DFT-r2SCAN gives the neutral Sn_Si defect (site 4 of 4) in ordered Sn0.2Si0.8C in R3m (40-atom cell, from the pure elements) (remark: doubtful: it includes the strain energy of another functional's geometry) a formation energy of 2.78 eV.
r2SCAN+rVV10 predicts that the neutral Ti_Zr defect in ordered Zr0.75Ti0.25C in Pm-3m (32-atom cell, from the pure elements) (remark: doubtful: it includes the strain energy of another functional's geometry) has a formation energy of 0.38 eV.
SevenNet-l3i5 (machine-learned potential) predicts that a neutral F vacancy in CaZnF4 in I41/a (24-atom cell, from the pure elements) has a formation energy of 5.37 eV.
DFT-r2SCAN gives the neutral V_Ge defect in ordered Ge0.5Sn0.5O2 in P21/c (36-atom cell, from the pure elements) (remark: doubtful: it includes the strain energy of another functional's geometry) a formation energy of 12.30 eV.
DFT-PBEsol gives a neutral Si vacancy in GeSiO4 in Cmmm (24-atom cell, from the pure elements) (remark: doubtful: it includes the strain energy of another functional's geometry) a formation energy of 13.83 eV.
PET-OMat-S (machine-learned potential) gives the neutral W_Se defect (next to 3 W) in ordered W0.5Mo0.5Se2 in P-6m2 (24-atom cell, from the pure elements) (remark: doubtful: it includes the strain energy of another functional's geometry) a formation energy of 5.15 eV.
DFT (LDA) gives the neutral V_Si defect (site 5 of 5) in ordered Ge0.375Si0.625 in Cm (32-atom cell, Ge-rich) a formation energy of 2.70 eV.
PET-OMat-S (machine-learned potential) gives the neutral V_Mg defect (next to 4 Te) in Mg2Zn3SeTe4 in Cm (30-atom cell, from the pure elements) a formation energy of 3.02 eV.
DFT-r2SCAN gives a neutral Si-on-Ge antisite in Pt2GeSi in Pmc21 (32-atom cell, from the pure elements) a formation energy of -0.52 eV.
PET-MAD-S 1.6 (machine-learned potential) gives the neutral Nb_W defect in NbWAlC in P-6m2 (32-atom cell, from the pure elements) a formation energy of -1.29 eV.
DFT-PBE gives the neutral V_Al defect (site 1 of 3) in ordered Ga0.5Al0.5P in P3m1 (36-atom cell, from the pure elements) (remark: doubtful: it includes the strain energy of another functional's geometry) a formation energy of 4.66 eV.
DFT-r2SCAN predicts that the neutral O_i defect in Te11Se in P1 (36-atom cell, Te-rich) (remark: doubtful: it includes the strain energy of another functional's geometry) has a formation energy of -0.20 eV.
revPBE predicts that a neutral P-on-Ga antisite (next to 3 As and 1 P) in Ga3P2As in P3m1 (24-atom cell, from the pure elements) (remark: doubtful: it includes the strain energy of another functional's geometry) has a formation energy of 2.40 eV.
DFT (LDA) predicts that a neutral Ni vacancy in Co2NiSi6 in P-3m1 (36-atom cell, from the pure elements) has a formation energy of 2.65 eV.
PET-OMat-S (machine-learned potential) predicts that the neutral V_N defect (site 2 of 2) in Zr4CN3 in P4/mmm (under +2.4% of biaxial strain in the (001) plane, 32-atom cell, from the pure elements) has a formation energy of 3.37 eV.
DFT-PBEsol gives the neutral Si_Ge defect (site 7 of 11) in Ge11Si in P3m1 (36-atom cell, Ge-rich) a formation energy of -0.06 eV.
DFT-PBE gives the neutral H_i defect in ordered Hf0.125Ti0.875Si in Pm (32-atom cell, from the pure elements) a formation energy of 0.21 eV.
optB88-vdW predicts that the neutral C_i defect in R8 silicon in R-3 (32-atom cell, from the pure elements) (remark: doubtful: it includes the strain energy of another functional's geometry) has a formation energy of 2.33 eV.
DFT (LDA) predicts that the neutral Al_As defect (next to 1 Al and 3 Ga) in Ga2AlAs3 in P21 (24-atom cell, from the pure elements) (remark: doubtful: it includes the strain energy of another functional's geometry) has a formation energy of 2.49 eV.
DFT-PBE predicts that the neutral V_Al defect (6-fold site) in AgAl5S8 in F-43m (28-atom cell, from the pure elements) has a formation energy of 4.98 eV.
DFT (LDA) predicts that the neutral V_S defect (site 1 of 4) in Sb4S4BrI3 in Pm (24-atom cell, from the pure elements) (remark: doubtful: it includes the strain energy of another functional's geometry) has a formation energy of 1.55 eV.
DFT (LDA) predicts that the neutral Li_i defect in zincblende magnesium telluride (32-atom cell, Mg-rich) has a formation energy of 0.54 eV.
SevenNet-l3i5 (machine-learned potential) gives a neutral H vacancy (site 1 of 2) in CuH2AsO4 in Pna21 (32-atom cell, from the pure elements) a formation energy of 0.55 eV.
DFT-PBE predicts that the neutral Sn_i defect in ordered Sn0.0625Ge0.9375 in P3m1 (48-atom cell, Sn-rich) (remark: doubtful: it includes the strain energy of another functional's geometry) has a formation energy of 2.89 eV.
DFT-PBE gives the neutral S_Se defect (site 1 of 2) in Pt3Se4S2 in R3 (36-atom cell, from the pure elements) (remark: doubtful: it includes the strain energy of another functional's geometry) a formation energy of -0.10 eV.
PET-OMAD-S (machine-learned potential) gives the neutral V_Al defect (next to 1 As, 1 P and 2 Sb) in Al5PAs2Sb2 in Cm (30-atom cell, from the pure elements) a formation energy of 2.77 eV.
MACE-MPA-0 (machine-learned potential) gives the neutral Ga_As defect (next to 1 B) in GaBAs2 in R3m (28-atom cell, from the pure elements) a formation energy of 0.80 eV.
PET-OMat-S+D3(BJ) (machine-learned potential) predicts that the neutral Si_Pt defect in ZrPtSi in Pnma (24-atom cell, from the pure elements) has a formation energy of 1.84 eV.
DFT-PBE gives a neutral S vacancy (site 1 of 6) in PdTaNbS6 in Cm (27-atom cell, from the pure elements) (remark: doubtful: it includes the strain energy of another functional's geometry) a formation energy of 2.33 eV.
DFT-r2SCAN predicts that the neutral O_i defect in rutile-type ruthenium(IV) oxide (24-atom cell, Ru-rich) has a formation energy of 5.14 eV.
WC predicts that the neutral Au_Na defect (next to 4 Na and 4 Sn) in Na2AuSn in F-43m (32-atom cell, from the pure elements) (remark: doubtful: it includes the strain energy of another functional's geometry) has a formation energy of -0.06 eV.
DFT-r2SCAN gives a neutral Ba vacancy in Ba2CaWO6 in I4/m (40-atom cell, from the pure elements) (remark: doubtful) a formation energy of 9.40 eV.